DFT results

formula & system & functional & normal translational energy of SiCl at t = 11.27 fs [eV] & normal translational energy of SiCl at t = 21.69 fs [eV] & normal translational energy of SiCl at t = 37.35 fs [eV] & normal translational energy of SiCl at t = 54.16 fs [eV] & normal translational energy of SiCl at t = 71.31 fs [eV] & normal translational energy of SiCl at t = 92.53 fs [eV] \\
\hline
Cl-passivated Si(111) (one Cl per top-layer Si) & recoil ejection of SiCl from the surface, kick 25° from the outward normal at a random open azimuth to the group SiCl as a whole, which has 3 Si-Si bonds to the surface and whose Si lies 2.06 Å below the highest atom, 1.15 nm² cell at 0 K, one trajectory after a recoil of 9.819 eV & r²SCAN molecular dynamics & 7.12 & 5.43 & 3.46 & 2.62 & 2.21 & 1.83 \\